First-principles data

Crystal & Space group & Case & Method & Result \\
\hline
Nb5 Pd1 Ru6 & No. 71 & - & DFT-HSE06 & electronic DOS in a window of about ±0.4 eV centered on the Fermi energy 0.474 states/eV per atom \\
Al1 B8 Ta3 & No. 191 & Ti incorporated on the Ta sublattice (Ti$_{Ta}$) (site 1 of 2), 1 in every 12 substituted & DFT-HSE06 & electronic DOS in a window of about ±0.4 eV centered on the Fermi energy 0.214 states/eV per atom \\
Al1 Cu1 Ga2 Ir1 Ni1 & No. 107 & - & DFT-PBEsol & electronic DOS in a window of about ±0.4 eV centered on the Fermi energy 0.301 states/eV per atom; E$_{mix}$ (ref. IrNiCuAl$_3$ and IrNiCuGa$_3$, both P4mm) 7.316 meV per atom \\
Cu3 Ga1 Zr2 & No. 69 & - & AM05 & electronic DOS in a window of about ±0.4 eV centered on the Fermi energy 0.705 states/eV per atom \\
Ca5 Ga1 Ge2 & No. 140 & In incorporated on the Ge sublattice (In$_{Ge}$), 1 in every 8 substituted & DFT-PBEsol & electronic DOS in a window of about ±0.4 eV centered on the Fermi energy 0.669 states/eV per atom \\
Ag3 Pt1 & No. 221 & Pd incorporated on the Pt sublattice (Pd$_{Pt}$), 1 in every 8 substituted & rSCAN & electronic DOS in a window of about ±0.4 eV centered on the Fermi energy 0.291 states/eV per atom \\
Al1 Cr2 Mn3 & No. 123 & Mo incorporated on the Cr sublattice (Mo$_{Cr}$), 1 in every 8 substituted & HSE12 & electronic DOS in a window of about ±0.4 eV centered on the Fermi energy 0.207 states/eV per atom \\
Au2 Nb3 & No. 139 & W incorporated on the Nb sublattice (W$_{Nb}$) (next to 2 Au and 12 Nb), 16.7% W doping & DFT-PBEsol & electronic DOS in a window of about ±0.4 eV centered on the Fermi energy 0.589 states/eV per atom \\
HfAg3S4 & P-43m & V substituting for Hf, 1 in 4 & DFT-PBEsol & electronic DOS in a window of about ±0.4 eV centered on the Fermi energy 0.593 states/eV per atom \\
Ir1 Sc1 Ti1 & No. 157 & Mn incorporated on the Ti sublattice (Mn$_{Ti}$), 1 in every 9 substituted & HSE12s & electronic DOS in a window of about ±0.4 eV centered on the Fermi energy 0.705 states/eV per atom; spin polarization near E$_F$ -1.95 %; net magnetic moment of the simulation cell (spin only) 0.538 Bohr magnetons; highest spin magnetic moment among all atomic sites 4.481 Bohr magnetons \\
rocksalt TiC & No. 225 & Si incorporated on the C sublattice (Si$_{C}$), 1 in every 27 substituted & r2SCAN+D3(BJ)-ATM & electronic DOS in a window of about ±0.4 eV centered on the Fermi energy 0.147 states/eV per atom \\
(100)-oriented C1 Ge1 Y3 surface & No. 63 & 3.7 Å thin film & r2SCAN+SOC & electronic DOS in a window of about ±0.4 eV centered on the Fermi energy 0.763 states/eV per atom \\